{"formula": "GaNbO4", "sg": "F-43m", "xc": "r²SCAN", "remark": "doubtful", "hole mass (harmonic mean over directions) [m_e]": 3.850}
{"formula": "CaS3", "sg": "Aea2", "xc": "r²SCAN", "hole mass (harmonic mean over directions) [m_e]": 0.692}
{"formula": "KScSeTe", "sg": "R3m", "xc": "r²SCAN", "hole mass (harmonic mean over directions) [m_e]": 0.358}
{"formula": "Ca4TeO3", "sg": "Pm-3m", "xc": "MS1", "hole mass (harmonic mean over directions) [m_e]": 0.591}
{"formula": "Ca2SCl2", "sg": "P-3m1", "xc": "r2SCAN+rVV10", "hole mass (harmonic mean over directions) [m_e]": 1.016}
{"formula": "TlGeSbI6", "sg": "P312", "xc": "r²SCAN", "hole mass (harmonic mean over directions) [m_e]": 0.445}
{"formula": "K2CoO2F", "sg": "P-3m1", "xc": "HSE", "remark": "doubtful", "hole mass (harmonic mean over directions) [m_e]": 3.466}
{"formula": "Cs6OTe2", "sg": "P-3m1", "xc": "r²SCAN", "remark": "doubtful", "hole mass (harmonic mean over directions) [m_e]": 1.770}
{"formula": "NbV3O10", "sg": "P1", "xc": "HLE16", "remark": "doubtful", "hole mass (harmonic mean over directions) [m_e]": 7.549}
{"formula": "Na2LiPO4", "sg": "I-42m", "xc": "AM05", "hole mass (harmonic mean over directions) [m_e]": 3.551}
{"formula": "Rb6Cl2I3Br", "sg": "C2", "xc": "rev-vdW-DF2", "hole mass (harmonic mean over directions) [m_e]": 1.428}
{"formula": "KBeAs", "sg": "P-6m2", "xc": "r²SCAN", "remark": "doubtful", "hole mass (harmonic mean over directions) [m_e]": 0.371}
{"formula": "ZrAuGa", "sg": "F-43m", "xc": "LMBJ", "hole mass (harmonic mean over directions) [m_e]": 0.292}
{"formula": "NaAcTe2", "sg": "P63/mmc", "xc": "MVS", "hole mass (harmonic mean over directions) [m_e]": 0.611}
{"formula": "Al6P3AsSb2", "sg": "P3m1", "xc": "revTPSS", "hole mass (harmonic mean over directions) [m_e]": 0.299}
{"formula": "CdGa2O4", "sg": "P-42m", "xc": "TASK", "remark": "doubtful", "hole mass (harmonic mean over directions) [m_e]": 1.063}
{"formula": "GaSbSSe3", "sg": "P1", "xc": "r²SCAN", "remark": "doubtful", "hole mass (harmonic mean over directions) [m_e]": 0.525}
{"formula": "ordered Cd0.5Mg0.5S0.75Se0.25", "sg": "R3m", "xc": "GGA-PBEsol", "hole mass (harmonic mean over directions) [m_e]": 0.425, "shear modulus (Hill average) [GPa]": 16.96, "Young's modulus (Hill average) [GPa]": 46.25, "elastic constant C11 [GPa]": 85.42, "elastic constant C12 [GPa]": 45.15}
{"formula": "ordered CdS0.2Te0.6Se0.2", "sg": "P1", "xc": "GGA-PBEsol", "hole mass (harmonic mean over directions) [m_e]": 0.160, "highest zone-centre vibration of the computed cell [cm⁻¹]": 258.6, "energy of mixing from Cd5STe4 and Cd5SSe4 in the I-4 structure [meV/atom]": 3.996}
{"formula": "SrMg5P4", "sg": "P-3m1", "xc": "r2SCAN+SOC", "hole mass (harmonic mean over directions) [m_e]": 0.364}
{"formula": "PdS6F2", "sg": "C2/m", "xc": "r2SCAN+rVV10", "hole mass (harmonic mean over directions) [m_e]": 1.245}
{"formula": "Cs4TlF5", "sg": "I4", "xc": "r2SCAN+D4", "hole mass (harmonic mean over directions) [m_e]": 2.389}
{"formula": "NaRhS2", "sg": "P-3m1", "xc": "TASK", "hole mass (harmonic mean over directions) [m_e]": 1.264}
{"formula": "LiHfIrSn", "sg": "F-43m", "xc": "mBEEF", "hole mass (harmonic mean over directions) [m_e]": 0.620}